{"compound": "Hf on In's site with added H near the interface of amorphous HfO2 on amorphous In2O3", "system": "3.0 Å into the amorphous In2O3 from interface 1", "method": "HSE06", "remark": "one site in one model; the glass itself may hold the carrier; includes a wider rearrangement of the stack; this method missed its lab check", "+4/+2 trap level above the valence band edge of amorphous In2O3 [eV]": 1.19}